{"compound": "baddeleyite-type hafnia", "system": "Y_{Hf}–Zr_{Hf} center, charge +1, spin 1, about C1 symmetry, nucleus: O with 2 Hf at 2.15 to 2.17 Å and 1 Y at 2.37 Å, with the most spin", "method": "DD-PBE0 on HSE06 geometries", "¹⁷O A_iso [MHz]": -20.8, "anisotropic part b of the ¹⁷O hyperfine interaction (A∥ = a_iso + 2b) [MHz]": -58.8, "¹⁷O quadrupole coupling constant [MHz]": -13.9, "site spin magnetisation (Voronoi-cell integration) [electrons]": 0.785}
{"compound": "h-BN", "space_group": "P63/mmc", "system": "Mg on B's site next to a vacancy of N, at the measured lattice, charge +1, spin 1/2, about Cs symmetry, nucleus: N with 3 B at 1.46 to 1.49 Å, 2.5 Å from the atom with the most spin, mean of 2 alike", "method": "r²SCAN on HSE06 geometries", "¹⁴N quadrupole coupling constant e²qQ/h [MHz]": 0.76, "site spin magnetisation (Voronoi-cell integration) [electrons]": 0.008}
{"compound": "substitutional Sb at a Si dangling-bond site with two C and one N back bonds near the nitrided SiO2/4H-SiC(11-20) interface", "system": "0.7 Å into the 4H-SiC from interface 1", "method": "hybrid DFT (HSE06)", "remark": "one site in one model; one charge is only metastable; its depth differs with its charge; this method missed its lab check", "thermodynamic transition level ε(-1/-2) relative to the 4H-SiC valence band maximum [eV]": 4.00}
{"compound": "reaction Ta(NH3)Cp(CO)2* → Ta(NH2)Cp(CO)2* + H* on N-terminated ε-TaN(10-11)", "method": "rev-vdW-DF2", "N-H bond length in the transition state (breaking bond) [Å]": 1.36, "rigid-slab imaginary frequency at the first-order saddle point, given as a positive number [1/cm]": 1419, "net Bader charge on the adsorbate in the activated complex [e]": -1.15, "ZPE difference between transition state and initial state [eV]": -0.15}
{"compound": "otherwise bare InP(110)", "system": "reaction In(CH3)2* → InCH3* + CH3(g) (desorption of a radical) at a surface P atom, surface supercell of 1.47 nm²", "method": "rev-vdW-DF2//r²SCAN+rVV10", "remark": "not checked against measurements; includes a rearrangement of the surface", "energy of desorption [eV]": 2.21}
{"compound": "aluminum nitride (AlN)", "system": "Sc_{Al}–V_{Al} center, charge -2, spin 1/2, about C1 symmetry, nucleus: N with 3 Al at 1.87 to 1.89 Å, with the most spin", "method": "r²SCAN on HSE06 geometries", "¹⁴N quadrupole coupling constant e²qQ/h [MHz]": 5.11, "site spin magnetisation (Voronoi-cell integration) [electrons]": 0.778}
{"compound": "reactant adduct in the vapor-phase protolysis step HfCl4 + PH3 → Hf(PH2)Cl3 + HCl", "system": "multiplicity = 1", "method": "ωB97M-V//ωB97X-D3(BJ)", "remark": "not checked against measurements", "ΔH_298 with respect to the isolated reactants [kJ/mol]": -38.5}
{"compound": "C-type scandia", "system": "N_{O}–V_{Sc} center, charge +1, C1 symmetry, local vibrational mode: the 2nd highest of 2, an asymmetric O-N-O stretch", "method": "DFT (r2SCAN)", "fraction of the mode's kinetic energy localized on the defect's N atom": 0.55, "fraction of the mode's kinetic energy on one O atom 1.38 Å from the defect N atom": 0.18, "fraction of the mode's kinetic energy on one O atom 1.37 Å from the defect N atom": 0.16, "angular deviation from ⟨110⟩ of the motion of the nitrogen atom in the defect [deg]": 3}